Computed values

At the G0W0@ωB97X-D3(BJ)//ωB97X-D3(BJ) level, gaseous CH2F2 (name: difluoromethane) (remark: not checked against measurements) shows an EB of occupied level 8 (numbered from the HOMO, degenerate levels grouped) of 24.0 eV, an EB of occupied level 9 (numbered from the HOMO, degenerate levels grouped) of 37.7 eV and an EB of occupied level 10 (numbered from the HOMO, degenerate levels grouped) of 39.4 eV. At the G0W0@ωB97X-D3(BJ)//ωB97X-D3(BJ) level, gaseous ZnCl2(NCMe) (name: (acetonitrile)dichlorozinc) (remark: not checked against measurements) shows an EB of occupied level 8 (numbered from the HOMO, degenerate levels grouped) of 17.5 eV, an EB of occupied level 9 (numbered from the HOMO, degenerate levels grouped) of 17.9 eV, an EB of occupied level 10 (numbered from the HOMO, degenerate levels grouped) of 19.1 eV, an EB of occupied level 11 (numbered from the HOMO, degenerate levels grouped) of 23.4 eV, an EB of occupied level 12 (numbered from the HOMO, degenerate levels grouped) of 23.8 eV and an EB of occupied level 13 (numbered from the HOMO, degenerate levels grouped) of 26.5 eV. According to G0W0@ωB97X-D3(BJ)//ωB97X-D3(BJ), gaseous GaMe2(NMe2) (name: (dimethylamido)dimethylgallium) (remark: not checked against measurements) has an EB of occupied level 8 (numbered from the HOMO, degenerate levels grouped) of 15.2 eV, an EB of occupied level 9 (numbered from the HOMO, degenerate levels grouped) of 16.0 eV, an EB of occupied level 10 (numbered from the HOMO, degenerate levels grouped) of 19.8 eV, an EB of occupied level 11 (numbered from the HOMO, degenerate levels grouped) of 21.8 eV, an EB of occupied level 12 (numbered from the HOMO, degenerate levels grouped) of 22.6 eV and an EB of occupied level 13 (numbered from the HOMO, degenerate levels grouped) of 25.2 eV. At the G0W0@ωB97X-D3(BJ)//ωB97X-D3(BJ) level, gaseous AlCl2(NC4H8) (name: dichloro(pyrrolidino)aluminium) (remark: not checked against measurements) shows an EB of occupied level 8 (numbered from the HOMO, degenerate levels grouped) of 12.5 eV, an EB of occupied level 9 (numbered from the HOMO, degenerate levels grouped) of 12.8 eV, an EB of occupied level 10 (numbered from the HOMO, degenerate levels grouped) of 13.3 eV, an EB of occupied level 11 (numbered from the HOMO, degenerate levels grouped) of 13.6 eV, an EB of occupied level 12 (numbered from the HOMO, degenerate levels grouped) of 14.3 eV and an EB of occupied level 13 (numbered from the HOMO, degenerate levels grouped) of 14.9 eV.